MgZnGeO4 [No. 8] by WC → computed lowest direct band-gap energy E_dir 1.977 eV
TiSiGe [No. 43], +1% uniaxial strain along [100] by MACE-MPA-0 (machine-learned potential) → cell volume per atom 15.1 Å³/atom
C17H15AsO4 [No. 1] by LDA (remark: doubtful) → hole conductivity effective mass (directional harmonic mean) 3.117 mₑ
CsTlZn2P2 [No. 164] by r²SCAN → ΔE_f -0.34 eV atom⁻¹
Ca2Ag7AuP4 [No. 6], -1.2% biaxial strain in the (001) plane by r²SCAN → a 7.788 Å, unit-cell edge length b 4.110 Å, lattice parameter c 8.072 Å, mass density 7.430 g/cc, avg. NN distance r_NN 2.606 Å, minimum distance from P to its nearest neighbors 2.452 Å
GeP [Cmc21] by r2SCAN+D3(BJ) → electron band mass 0.32 mₑ
Li2GeBr4 [No. 139] by GGA-PBEsol → minimum optical phonon frequency ω_min at the Γ point (imaginary modes negative) -167.1 1/cm
LiFeSn2O6 [No. 146], spins parallel by PBEsol+U → highest spin magnetic moment among all atomic sites 4.354 Bohr magnetons